Simulation summary

At the r2SCAN level, orthorhombic CoIrPd (Pmmn, No. 59) shows an average volume per atom of 13.5 A^3/atom.
According to r2SCAN+rVV10 shifted to the HSE06 gap, monoclinic C6H8KN5O2 (C2/c, No. 15) has a direct absorption edge (α = 1 μm⁻¹) of 4.76 eV, a calculated energy difference ΔE (absorption onset minus band gap) of 0.01 eV, a direct absorption edge (α = 10 μm⁻¹) of 4.79 eV, an α_dir(589 nm) of 0.00 per μm and an ideal PCE at 0.5 μm absorber thickness (direct transitions only) of 0.0 %.
According to r2SCAN+rVV10, trigonal phosphorus (P-3m1, No. 164) has a dNN(P–P) of 2.25 Å.
According to r2SCAN, monoclinic Y2Rh2In (C2/c, No. 15) has an average Bader charge of Y of 1.64 e, an average Bader charge of Rh of -1.48 e and an average Bader charge of In of -0.31 e.